Calculated properties

| Crystal | Symmetry | experimental value | Method | Birefringence Δn | Index of refraction (n) |
|---|---|---|---|---|---|
| monoclinic ZrO2 | P21/c | size of the birefringence 0.07 (baddeleyite, greatest minus least index), refractive index 2.2 (baddeleyite, at 589 nm) | r2SCAN, of the electrons alone, at long wavelengths | 0.094 | 2.203 |
| Pb₂TeBr₂ | P-3m1, #164 | - | HSEsol, of the electrons alone, at long wavelengths | 0.705 | 2.698 |
| K₃MoO₄ | Pmn2₁, #31 | - | HSE06, on the structure from r2SCAN, of the electrons alone, at long wavelengths | 0.025 | 1.598 |
| Cu2ZnSiSe4 | Pmn21 | - | r2SCANh, of the electrons alone, at long wavelengths | 0.084 | 2.678 |
| Ag2MgSnS4 | P-42m | - | r2SCAN, of the electrons alone, at long wavelengths | 0.134 | 2.450 |
| Mg₂VO₃ | Immm, #71 | - | HSE06, on the structure from r2SCAN+U, of the electrons alone, at long wavelengths | 0.100 | 1.921 |
| ilmenite ZnSnO₃ | - | - | r2SCANh, of the electrons alone, at long wavelengths | 0.069 | 2.001 |
| PbLa₂Te₄ | I-42d, #122 | - | HSE06, of the electrons alone, at long wavelengths | 0.096 | 3.461 |
| Ge2MoO6 | C2/c | - | HSE06, on the structure from r2SCAN+U+rVV10, of the electrons alone, at long wavelengths | 0.098 | 1.926 |
| argutite (GeO₂) | - | refractive index 2.016 (crystalline, 6-coordinated Ge, at 589 nm, mean over crystal directions if anisotropic); GeO2 (hexagonal, P3121): size of the birefringence 0.04 | HSE06, of the electrons alone, at long wavelengths | 0.084 | 1.958 |
| Zn₂TeSe | R3m, #160 | - | HSE06+D3, of the electrons alone, at long wavelengths | 0.001 | 2.598 |
| Ca₂Mn(OH)₆ | P2₁/c, #14 | - | HSE06, on the structure from r2SCAN+U, of the electrons alone, at long wavelengths | 0.010 | 1.684 |
| Li₄TiO₄ | Cmcm, #63 | - | HSE06, of the electrons alone, at long wavelengths | 0.050 | 1.729 |
| zircon ScVO₄ | - | - | r2SCANh, of the electrons alone, at long wavelengths | 0.177 | 2.100 |
| La₄As₂O₉ | P1, #1 | - | r2SCANh, of the electrons alone, at long wavelengths | 0.044 | 1.814 |
| SrTiN2 | P4/nmm | - | r2SCAN, of the electrons alone, at long wavelengths | 0.179 | 2.694 |
| K₂TeS₂ | Cmc2₁, #36 | - | r2SCAN, of the electrons alone, at long wavelengths | 0.823 | 2.390 |
| K₂NaInP₂ | Ibam, #72 | - | HSE06, of the electrons alone, at long wavelengths | 0.366 | 2.400 |
| Ca2Cu2HfS5 | C2/m | - | PBE0, of the electrons alone, at long wavelengths | 0.197 | 2.518 |
| AgCdAlTe₃ | C222, #21 | - | r2SCANh, of the electrons alone, at long wavelengths | 0.036 | 2.663 |
| double perovskite Ca₂ScNbO₆ | - | - | HSE06, of the electrons alone, at long wavelengths | 0.016 | 2.048 |
| Ge₂SiS₆ | Ibam, #72 | - | r2SCANh, of the electrons alone, at long wavelengths | 0.061 | 2.245 |
| W₂As₂O₉ | Cmce, #64 | - | r2SCANh, of the electrons alone, at long wavelengths | 0.215 | 2.131 |
| Ge3Si | P-4m2 | - | r2SCANh, of the electrons alone, at long wavelengths | 0.005 | 3.683 |
| BaBi₃Fe₃TiO₁₂ | R3, #146 | - | HSE06, on the structure from r2SCAN+U, of the electrons alone, at long wavelengths | 0.132 | 2.410 |
| MgBeSn₂P₄ | I-4, #82 | - | r2SCANh, of the electrons alone, at long wavelengths | 0.012 | 2.943 |
| SrSn₃Se₄ | R3m, #160 | - | HSEsol, of the electrons alone, at long wavelengths | 0.080 | 3.960 |
| SrLaFeSnO6 | Pc | - | HSE06, on the structure from r2SCAN+U, of the electrons alone, at long wavelengths | 0.017 | 2.110 |
| SrBiVO₅ | P-1, #2 | - | r2SCAN, of the electrons alone, at long wavelengths | 0.194 | 2.016 |
| Mn₂GaPaO₆ | R3, #146 | - | HSE06, on the structure from r2SCAN, of the electrons alone, at long wavelengths | 0.067 | 2.076 |
| Mo3As2O12 | P21/c | - | HSE06, of the electrons alone, at long wavelengths | 0.136 | 1.844 |
| MgHgGe₂P₄ | I-4, #82 | - | r2SCANh, of the electrons alone, at long wavelengths | 0.018 | 3.152 |